First-principles data

Q: What does r2SCAN+rVV10 give for ordered Hg0.2Cd0.8Te [I-4]?
A: The density is 6.18 g/cm³, the energy above competing phases is 3 meV/atom and the cohesive energy is 2.30 eV/atom.

Q: What does r2SCAN give for Co4VTi5 [P4/mmm]?
A: The density is 6.38 g/cm³, the energy above competing phases is 19 meV/atom, the cohesive energy is 4.99 eV/atom and the states at Fermi level is 0.68 per eV per atom.

Task: estimate the r2SCAN result for GaCo5B2 [Immm].
Answer: density 8.13 g/cm³, energy above competing phases 76 meV/atom, cohesive energy 4.97 eV/atom and states at Fermi level 0.44 per eV per atom

Task: estimate the r2SCAN result for Re3Mo [Fm-3m].
Answer: density 18.11 g/cm³, energy above competing phases 185 meV/atom, cohesive energy 6.91 eV/atom and states at Fermi level 0.90 per eV per atom

Measurements on Cu2MgSiSe4 (Pmn21) find a density of 4.676 g/cm³ (orthorhombic, single crystal, calculated from X-ray cell).
Task: estimate the r2SCAN result for Cu2MgSiSe4 [Pmn21].
Answer: density 4.69 g/cm³, energy above competing phases 13 meV/atom and cohesive energy 3.68 eV/atom

Task: estimate the PBEsol result for AcPd2Ge2 [C2/c].
Answer: density 9.37 g/cm³ and states at Fermi level 0.55 per eV per atom

Q: What does r2SCAN give for GaZr4C2 [P6_3/mmc]?
A: The density is 6.34 g/cm³, the energy above competing phases is 78 meV/atom, the cohesive energy is 6.61 eV/atom and the states at Fermi level is 0.31 per eV per atom.

Task: estimate the r2SCAN result for CoBe2 [Fd-3m].
Answer: density 5.10 g/cm³, energy above competing phases 30 meV/atom, cohesive energy 4.30 eV/atom and states at Fermi level 0.66 per eV per atom